Computed values

* tetragonal YO2 (P42/mnm): DFT (LDA) (remark: doubtful: it includes the strain energy of another functional's geometry) ΔE (vs. C2/m phase) 570.3 meV per atom
* NaSbS2 (P4/mmm): WC ΔE (vs. C2/m phase) 88.70 meV per atom
* wurtzite InSb: HSE12s (remark: doubtful: it includes the strain energy of another functional's geometry) ΔE (vs. C2/m phase) -352.4 meV per atom
* tetragonal CaCu2Sn2 (P4/nmm): DFT-HSE06 (remark: doubtful: it includes the strain energy of another functional's geometry) ΔE (vs. C2/m phase) 35.72 meV per atom